DFT results

At the PET-OMat-S (machine-learned potential) level, Zn substituting for Ag (5-fold site) in BaAg3Sn in I4mm (1 in 15) shows a ΔE_sub of -0.13 eV. According to DFT (PBEsol), a neutral O vacancy (site 1 of 3) in Sr2CuB2O6 in P21/c (44-atom cell, from the pure elements) has a formation energy of 3.74 eV. According to hybrid DFT (HSE06), the (110) surface of Ir3Rh5 in P4/mmm (5.7 Å film) has a DOS within ~0.2 eV of E_F of 0.995 states/eV per atom. According to DFT (r2SCAN), the Fe5Ge(11-20) surface in P-3m1 (4.0 Å thick film) has a DOS within ~0.2 eV of E_F of 0.646 states/eV per atom, a spin polarisation of the electronic states near the Fermi level of -50.19 % and a max. atomic spin moment m_s of 2.947 μ_B. According to hybrid DFT (HSE06), the BaCl6InLi(11-20) surface in P312 (6.6 Å thick film) has a calculated E_g (direct) of 4.673 eV. At the hybrid DFT (HSE06) level, Ti substituting for In (site 2 of 5) in In5GaAs2Sb4 in Cm (1 in 15) (remark: doubtful: a hybrid seldom loses a moment, so this one has probably kept a false state from its start) shows a calculated largest eigenvalue gap in the neighborhood of the Fermi level of 0.473 eV, a calculated E_LUMO − E_HOMO of 0.000 eV, a total spin magnetic moment of the cell of 0.000 μ_B and a max. atomic spin moment m_s of 0.000 μ_B. According to HSE06+D3(BJ), a two-dimensional structure of Hf2S7SeZr2 in Cm (1L nanosheet) has a calculated band gap of 1.80 eV. According to DFT (r2SCAN), a neutral vacant Sr site in CuLaSrTe3 in P-1 (36 atoms per supercell, pure elements as reference) has a formation energy of 4.86 eV.